Calculated properties

crystal  space group  case  method  remark  result
MoTe2  P21/m  sheet, 1 layer  MACE-MPA-0 (machine-learned potential)  doubtful: it includes the strain energy of another functional's geometry  energy of formation -0.27 eV per atom
Cs2Ga2STe3  P1, no. 1  -  DFT-PBE  -  density 4.102 g/cm³; mean distance to the nearest neighbour 2.825 Å; lattice constant a 6.592 Å; lattice constant b 7.769 Å; lattice constant c 7.878 Å; mean distance from S to its 2 nearest neighbours 2.333 Å
MoReS3Se3W  -  2D sheet  DFT-PBEsol  -  energy of formation -0.61 eV per atom
Cd2SeTe  R3m  neutral Cd-on-Te antisite (site 2 of 2), 32-atom cell  DFT-PBE  -  mean outward shift of the defect site's first shell of neighbours 0.040 Å; largest shift of a host atom 0.182 Å
PbSSeZn  P3m1, no. 156  (11-20) face, 5.9 Å thick layer  DFT-HSE06  doubtful: the cells may differ in a second way, such as a distortion that only some of them made, so their differences needn't come from the stated change  theoretical smallest direct gap 2.399 eV
bcc Fe  -  (001) face, 21.2 Å thick layer  DFT-PBE  -  density of states within about 0.2 eV of the Fermi level 1.087 states/eV per atom; spin polarisation near the Fermi level 15.57 %; largest spin moment on one atom 2.938 μB
4H-ZnS  P63mc  neutral S interstitial, 32-atom cell  DFT-PBEsol  -  largest shift of a host atom 1.154 Å
MoTaW  Fmm2, no. 42  (100) face, 6.4 Å thick layer  DFT-PBE  -  density of states within about 0.2 eV of the Fermi level 1.323 states/eV per atom
CGa4  R-3m, no. 166  neutral carbon-site vacancy (4-fold site), cell size N_atoms = 30  DFT-PBE  -  density of states within about 0.4 eV of the Fermi level 0.267 states/eV per atom
CuPt-type GaAs0.5Sb0.5  -  neutral arsenic antisite on the gallium site (next to 1 As and 3 Sb), cell size N_atoms = 28  revPBE+D3(BJ)  -  density of states within about 0.4 eV of the Fermi level 0.130 states/eV per atom
ordered Mg0.75Zn0.25Se  P-43m, no. 215  -  WC  -  mean electron mass 0.16 electron masses
Bi4SSb4Se7Te4  -  2D sheet  WC  doubtful  ionization potential 5.71 eV